First-principles data

[Monte Carlo on r²SCAN's valleys] inverse spinel Mg2SnO4 (Imma), bands: r2scan, direction: fastest, kelvin: 300, field: 100, length: 50: mean velocity of electrons over their first 50 nm at 100 kV/cm = 1.13 10⁷ cm/s, electron mobility along the field by Monte Carlo = 270 cm²/(V s)
[ensemble Monte Carlo (on r²SCAN's valleys corrected by HSE06)] AgHgZnInS4 (I-4, No. 82), bands: hse06, direction: fastest, kelvin: 300, field: 100, length: 50: mean velocity of electrons over their first 50 nm at 100 kV/cm = 3.02 10⁷ cm/s, electron mobility along the field by Monte Carlo = 730 cm²/(V s)
[ensemble Monte Carlo (on r²SCAN's valleys corrected by HSE06)] ordered InSb0.125P0.875 (P3m1, No. 156), bands: hse06, direction: fastest, kelvin: 300, field: 100, length: 50: mean velocity of electrons over their first 50 nm at 100 kV/cm = 4.72 10⁷ cm/s, electron mobility along the field by Monte Carlo = 4800 cm²/(V s)
[ensemble Monte Carlo (on r²SCAN's valleys corrected by HSE06)] ThAsH (P63/mmc, No. 194), bands: hse06, direction: fastest, kelvin: 300, field: 100, length: 50: mean velocity of electrons over their first 50 nm at 100 kV/cm = 2.89 10⁷ cm/s, electron mobility along the field by Monte Carlo = 960 cm²/(V s)
[ensemble Monte Carlo (on r²SCAN's valleys corrected by HSE06)] Mg2SiO4 (Fd-3m, No. 227), bands: hse06, direction: fastest, kelvin: 300, field: 100, length: 50: mean velocity of electrons over their first 50 nm at 100 kV/cm = 1.00 10⁷ cm/s, electron mobility along the field by Monte Carlo = 250 cm²/(V s)
[ensemble Monte Carlo (on r²SCAN's valleys corrected by HSE06)] Ag2BeSnS4 (I-4, No. 82), bands: hse06, direction: fastest, kelvin: 300, field: 100, length: 50: mean velocity of electrons over their first 50 nm at 100 kV/cm = 1.97 10⁷ cm/s, electron mobility along the field by Monte Carlo = 520 cm²/(V s)
[ensemble Monte Carlo (on r²SCAN's valleys corrected by HSE06, with an input set by hand)] TlIn5P6 (P31m, No. 157), bands: hse06, direction: fastest, kelvin: 300, field: 100, length: 50, alpha: 1.11 (remark: with an input chosen by hand): mean velocity of electrons over their first 50 nm at 100 kV/cm = 5.72 10⁷ cm/s, electron mobility along the field by Monte Carlo = 5900 cm²/(V s)
[ensemble Monte Carlo (on r²SCAN's valleys corrected by HSE06)] AgGa3As2S2 (P-4m2, No. 115), bands: hse06, direction: fastest, kelvin: 300, field: 100, length: 50: mean velocity of electrons over their first 50 nm at 100 kV/cm = 3.92 10⁷ cm/s, electron mobility along the field by Monte Carlo = 2000 cm²/(V s)